Simulation summary

crystal	symmetry	functional	result
Ba2ScPaO6	Fm-3m	r²SCAN	computed least direct gap 3.84 eV; computed band gap with spin-orbit coupling 3.51 eV
AuCr3O8	C2/m	HSE	computed least direct gap 2.27 eV; computed band gap with spin-orbit coupling 2.11 eV
Tl2(SH)Br	P2_1/m	HSE	computed least direct gap 2.37 eV; computed band gap with spin-orbit coupling 2.13 eV; computed least direct gap with spin-orbit coupling 2.18 eV
Li2CdSiO4	Pnma	HSE	computed least direct gap 4.76 eV; computed band gap with spin-orbit coupling 4.61 eV
NaInTe	Cmcm	HSE	computed least direct gap 0.46 eV; computed band gap with spin-orbit coupling 0.32 eV; computed least direct gap with spin-orbit coupling 0.41 eV
LiAg4F7	P1	r²SCAN	computed least direct gap 0.56 eV
Ca2Mg(NO3)6·12H2O	R-3	HSE	computed least direct gap 5.83 eV; computed band gap with spin-orbit coupling 5.83 eV
Ag6Mo2O7ClF3	P3m1	HSE	computed least direct gap 3.59 eV; computed band gap with spin-orbit coupling 3.10 eV
NiV2O6·4H2O	C2/c	HSE	computed least direct gap 4.01 eV
SrWN3	C2/m	HSE	computed least direct gap 2.30 eV; computed band gap with spin-orbit coupling 2.19 eV; computed least direct gap with spin-orbit coupling 2.31 eV
BaZnPuO5	C2/c	HSE	computed least direct gap 2.47 eV
Yb3AgO6	P-1	HSE	computed least direct gap 2.18 eV